{"compound": "m-HfO2", "system": "-2.25% biaxial strain in the (001) plane", "method": "PBEsol", "remark": "without LO-TO splitting", "maximum zone-center phonon frequency (no LO-TO splitting) [1/cm]": 813, "experimental value": "unstrained HfO2 (monoclinic, P21/c): highest zone-centre phonon = 774 cm⁻¹ (highest Raman-active mode, Raman spectroscopy)"}
{"compound": "Rb2PdPtO4", "space_group": "Amm2, orthorhombic", "method": "SevenNet-0 (machine-learned potential)", "remark": "without LO-TO splitting", "maximum zone-center phonon frequency (no LO-TO splitting) [1/cm]": 548}
{"compound": "Ba4Zn6TlInSn8", "space_group": "I-42m, tetragonal", "method": "PET-OMat-S (machine-learned potential)", "remark": "without LO-TO splitting", "maximum zone-center phonon frequency (no LO-TO splitting) [1/cm]": 169}
{"compound": "YbRuS3", "space_group": "Pnma", "method": "SevenNet-0 (machine-learned potential)", "remark": "doubtful: it relaxed to a cell whose proportions differ from the given one's by over 8%; without LO-TO splitting", "maximum zone-center phonon frequency (no LO-TO splitting) [1/cm]": 375}
{"compound": "ReFeRhGe", "space_group": "F-43m, cubic", "method": "PBEsol", "remark": "without LO-TO splitting", "maximum zone-center phonon frequency (no LO-TO splitting) [1/cm]": 185}
{"compound": "LiNi2Al", "space_group": "P4/mmm, tetragonal", "method": "HSE06", "remark": "without LO-TO splitting", "maximum zone-center phonon frequency (no LO-TO splitting) [1/cm]": 471}
{"compound": "Pt3RuNi4", "space_group": "Pmm2, orthorhombic", "method": "MACE-MPA-0 (machine-learned potential)", "remark": "without LO-TO splitting", "maximum zone-center phonon frequency (no LO-TO splitting) [1/cm]": 225}
{"compound": "SrY4Se5", "space_group": "R-3m", "method": "PET-OMAD-S (machine-learned potential)", "remark": "without LO-TO splitting", "maximum zone-center phonon frequency (no LO-TO splitting) [1/cm]": 214}